Calculated properties

CsLuS₂ (R-3m) by GW (G0W0 from r²SCAN) → theoretical E_g 3.68 eV
CrNiPdPt (I-4m2) by r2SCAN meta-GGA → V_zz(Ni) 0.85 ×10²¹ V/m²